DFT results

GdHfOs4 (#216) / DFT (r2SCAN) / site magnetic moment (max.) 7.08 μB / net magnetization 0.76 T / abs((N_↑ − N_↓)/(N_↑ + N_↓)) at EF 33 % / energy gain of the FM state over the most stable alternative spin configuration 15 meV per magnetic atom